{"compound": "Sn3Ba", "space_group": "P63/mmc", "system": "r2SCAN-relaxed structure", "method": "r2SCAN + Boltzmann transport with a constant mean free path", "remark": "not checked against measurements", "orbital magnetoresistance with the field perpendicular to the current (three-axis average, field × mean free path = 100 T nm) [%]": 3.0, "orbital magnetoresistance with the field perpendicular to the current (three-axis average, field × mean free path = 1000 T nm) [%]": 58, "longitudinal orbital magnetoresistance Δρ/ρ at Bℓ = 100 T nm, averaged over three axes [%]": 1.5, "longitudinal orbital magnetoresistance Δρ/ρ at Bℓ = 1000 T nm, averaged over three axes [%]": 23}
{"compound": "BaAu2Sn2", "space_group": "P4/nmm", "system": "r2SCAN structure", "method": "r2SCAN + Boltzmann transport with a constant mean free path", "remark": "not checked against measurements", "orbital magnetoresistance with the field perpendicular to the current (three-axis average, field × mean free path = 100 T nm) [%]": 3.3, "orbital magnetoresistance with the field perpendicular to the current (three-axis average, field × mean free path = 1000 T nm) [%]": 66, "longitudinal orbital magnetoresistance Δρ/ρ at Bℓ = 100 T nm, averaged over three axes [%]": 1.5, "longitudinal orbital magnetoresistance Δρ/ρ at Bℓ = 1000 T nm, averaged over three axes [%]": 19}
{"compound": "PbAu5K3", "space_group": "Imma", "system": "crystal structure from r2SCAN, cell edges a, c, b in order of increasing length", "method": "r2SCAN + spin-orbit coupling + Boltzmann transport with a constant mean free path", "remark": "not checked against measurements", "orbital magnetoresistance with the field perpendicular to the current (three-axis average, field × mean free path = 100 T nm) [%]": 3.8, "orbital magnetoresistance with the field perpendicular to the current (three-axis average, field × mean free path = 1000 T nm) [%]": 100, "longitudinal orbital magnetoresistance Δρ/ρ at Bℓ = 100 T nm, averaged over three axes [%]": 2.0, "longitudinal orbital magnetoresistance Δρ/ρ at Bℓ = 1000 T nm, averaged over three axes [%]": 37}
{"compound": "Na2Au", "space_group": "I4/mcm", "system": "r2SCAN structure", "method": "LAK + Boltzmann transport with a constant mean free path", "remark": "not checked against measurements", "orbital magnetoresistance with the field perpendicular to the current (three-axis average, field × mean free path = 100 T nm) [%]": 2.3, "orbital magnetoresistance with the field perpendicular to the current (three-axis average, field × mean free path = 1000 T nm) [%]": 52, "longitudinal orbital magnetoresistance Δρ/ρ at Bℓ = 100 T nm, averaged over three axes [%]": 1.3, "longitudinal orbital magnetoresistance Δρ/ρ at Bℓ = 1000 T nm, averaged over three axes [%]": 15}
{"compound": "SnHgSr", "space_group": "P63mc", "system": "r2SCAN-relaxed structure", "method": "LAK + Boltzmann transport with a constant mean free path", "remark": "not checked against measurements; its Fermi surface is small, so slight doping could change this greatly", "orbital magnetoresistance with the field perpendicular to the current (three-axis average, field × mean free path = 100 T nm) [%]": 8.0, "orbital magnetoresistance with the field perpendicular to the current (three-axis average, field × mean free path = 1000 T nm) [%]": 210, "longitudinal orbital magnetoresistance Δρ/ρ at Bℓ = 100 T nm, averaged over three axes [%]": 2.6, "longitudinal orbital magnetoresistance Δρ/ρ at Bℓ = 1000 T nm, averaged over three axes [%]": 24}
{"compound": "B2 ScAl", "space_group": "Pm-3m", "system": "r2SCAN structure", "method": "LAK + Boltzmann transport with a constant mean free path", "remark": "not checked against measurements", "orbital magnetoresistance with the field perpendicular to the current (three-axis average, field × mean free path = 100 T nm) [%]": 0.29, "orbital magnetoresistance with the field perpendicular to the current (three-axis average, field × mean free path = 1000 T nm) [%]": 26, "longitudinal orbital magnetoresistance Δρ/ρ at Bℓ = 100 T nm, averaged over three axes [%]": 0.006, "longitudinal orbital magnetoresistance Δρ/ρ at Bℓ = 1000 T nm, averaged over three axes [%]": 0.17}
{"compound": "fluorite-type Al2Pt", "space_group": "Fm-3m", "system": "r2SCAN-relaxed structure", "method": "HSE06 + Boltzmann transport with a constant mean free path", "remark": "not checked against measurements", "orbital magnetoresistance with the field perpendicular to the current (three-axis average, field × mean free path = 100 T nm) [%]": 0.36, "orbital magnetoresistance with the field perpendicular to the current (three-axis average, field × mean free path = 1000 T nm) [%]": 14, "longitudinal orbital magnetoresistance Δρ/ρ at Bℓ = 100 T nm, averaged over three axes [%]": 0.31, "longitudinal orbital magnetoresistance Δρ/ρ at Bℓ = 1000 T nm, averaged over three axes [%]": 9.3}
{"compound": "kingstonite (Rh3S4)", "system": "at the r2SCAN equilibrium geometry, lattice constants ordered c < a < b", "method": "PBEsol + Boltzmann transport with a constant mean free path", "remark": "not checked against measurements", "orbital magnetoresistance with the field perpendicular to the current (three-axis average, field × mean free path = 100 T nm) [%]": 0.92, "orbital magnetoresistance with the field perpendicular to the current (three-axis average, field × mean free path = 1000 T nm) [%]": 31, "longitudinal orbital magnetoresistance Δρ/ρ at Bℓ = 100 T nm, averaged over three axes [%]": 0.51, "longitudinal orbital magnetoresistance Δρ/ρ at Bℓ = 1000 T nm, averaged over three axes [%]": 21}